Task: estimate the PBEsol ΔSCF on r²SCAN+rVV10 geometries result for a surface Cu atom (bonded to 9 Cu, and to Sb of the adsorbate; level with the adsorbate-free surface's top heavy atom; one of 3 alike) beside reacted SbBr3 (split into Sb (on Cu) and 3 × Br (on Cu)) on adsorbate-free Cu(111) (surface concentration Γ = 1.14 nm⁻²) (remark: its lab check passed, but had no case like this; other products may be lower).
Answer: BE(Cu 2p3/2) relative to the Fermi edge with single-line experimental calibration 932.91 eV and EB(Cu 2p3/2) − EB(substrate Cu 2p3/2) 0.10 eV